When orthorhombic InGaAlAs3 (space group C222_1) is calculated with r2SCAN, the cell parameter a is 5.832 Å, the unit cell dimension b is 17.36 Å, the cell parameter along the c axis is 5.816 Å, the crystal density is 4.920 g cm⁻³ and the average nearest-neighbor distance is 2.488 Å.
We ran r2SCAN on Li2AgAsS4 (space group I-42m) (+4.5% biaxial strain in the (100) plane) and found that its strain energy per atom is 10.36 meV per atom and its mean in-plane stress (negative in compression) is 1.753 GPa.
We ran RPA@r2SCAN on HfRh3B (space group Pm-3m) and found that its formation energy is -0.76 eV/atom.
When rhombohedral Ni2PtAg3Bi6 (space group R-3) (biaxial ε_∥ = -0.5%, (0001) plane) is calculated with r2SCAN, the lowest zone-center optical phonon frequency (negative if imaginary) is 54.70 cm⁻¹.
We ran r2SCAN on tetragonal BaAg2Te2 (space group I4/mmm) and found that its C33 is 74.89 GPa, its C44 is 9.96 GPa, its Voigt-Reuss-Hill Poisson ratio ν_VRH is 0.344, its polycrystalline P-wave velocity is 3.024 km s⁻¹, its polycrystalline shear wave velocity is 1.475 km s⁻¹ and its Debye temperature from elastic constants is 159.7 K.
When cubic LiAg2AlF6 (space group Fm-3m) is calculated with r2SCAN (remark: doubtful), the directionally averaged hole effective mass (harmonic mean) is 2.678 m₀.
When orthorhombic InAl3AsSb3 (space group Amm2) is calculated with MGGAC, the calculated electronic band gap is 1.45 eV.
We ran GFN1-xTB (tight binding) on tetragonal PtAg8 (space group I4/mmm) (remark: without LO-TO splitting) and found that its ω_max(Γ) is 159 cm⁻¹.
When orthorhombic Ba2Cu2In (space group Immm) is calculated with PET-MAD-S 1.6 (machine-learned potential), the lowest zone-center optical phonon frequency (negative if imaginary) is 68.53 cm⁻¹.
We ran PET-OMat-S (machine-learned potential) on GaAlB2N4 (space group Pm) and found that its formation energy is -0.87 eV/atom.
When orthorhombic YRuCu (space group Imma) is calculated with PET-OMat-S (machine-learned potential), the formation energy is -0.28 eV/atom.
When In3Al3NP5 (space group P3m1) is calculated with r2SCAN, the formation energy is -0.43 eV/atom.